Within hybrid DFT (HSE06), N on O's site near the interface of monoclinic HfO2(001) on amorphous SiO2 (0.5 Å into the monoclinic HfO2 from interface 2, at a site bonded to 2 Hf + 1 Si) (remark: one site in one model; a metastable level; involves a charge at which the stack's own anions bond to each other; this method missed its lab check) is found to have a transition level above valence band of monoclinic HfO2 (+2/0) of 1.00 eV.